compound	space group	case	method	remark	defect formation enthalpy ΔHf [eV]
TiPdNi4	F-43m	neutral Pd-on-Ti antisite, 24-atom cell, from the pure elements	r²SCAN	-	2.49
Sc2CrPt9	P4/mmm	neutral B_i defect, 24-atom cell, chemical potentials of the pure elements	r²SCAN+rVV10	doubtful: it includes the strain energy of another functional's geometry	-0.54
BaPdSbO6	P312	neutral H_i defect, 27-atom cell, chemical potentials of the pure elements	BLYP	doubtful: it includes the strain energy of another functional's geometry	-1.53
In6AsSb5	P4mm	neutral As-on-Sb antisite (site 2 of 5), 24-atom cell, from the pure elements	GGA-PBEsol	-	0.11
Sr2PtPd3Ga4	P-4m2	neutral Va_Ga defect (site 3 of 3), 30-atom cell, chemical potentials of the pure elements	HSE	doubtful: it includes the strain energy of another functional's geometry	1.52
EuMg2Sb2	P-3m1	neutral Va_Mg defect, 30-atom cell, chemical potentials of the pure elements	r²SCAN	-	1.63
Ta4Rh3	P6/mmm	neutral Va_Rh defect, Rh-rich case, periodic cell with 28 atoms	r²SCAN	-	3.30
Pt3SSe3Te2	Cm	neutral Te_Se defect (site 1 of 3), 27-atom cell, chemical potentials of the pure elements	r²SCAN+D3(BJ)-ATM	doubtful: it includes the strain energy of another functional's geometry	0.29
In5P2As2Sb	Cm	neutral H interstitial, 30-atom cell, from the pure elements	OFR2	doubtful: it includes the strain energy of another functional's geometry	1.38
RuPdZnGa	F-43m	neutral Zn-on-Ga antisite, 32-atom cell, from the pure elements	HSE	doubtful: it includes the strain energy of another functional's geometry	0.89
Ti3C2O	C2/m	neutral Va_C defect (site 3 of 3), 36-atom cell, chemical potentials of the pure elements	HSE	doubtful: it includes the strain energy of another functional's geometry	2.17
Ca2AsH	Cmcm	neutral Ca vacancy (8-fold site), 32-atom cell, from the pure elements	PBEsol+D3(BJ)	doubtful: it includes the strain energy of another functional's geometry	4.63